Simulation summary

According to HSEsol, the (001) facet of La₆ZnGa₅ (Immm, No. 71) (7.9 Å slab) has a calculated Eg of 0.00 eV.
At the PBEsol level, the (010) facet of MgCd₃Te₄ (Cm, No. 8) (11.5 Å slab) shows a calculated Eg of 1.72 eV.
According to MS1, Pb₄Cd₂S₃Se₃ (C2/m, No. 12) has a calculated Eg of 0.60 eV.
At the evGW0@PBEsol level, the (100) facet of NaAlSe₂ (I4/mcm, No. 140) (7.5 Å slab) shows a calculated Eg of 4.84 eV.